{"formula": "Pd2AsTe", "sg": "P21/c", "case": "Ge substituting for As, 1 in 8", "xc": "HSE12", "average DOS within approximately ±0.4 eV of the Fermi level [states/eV per atom]": 0.340}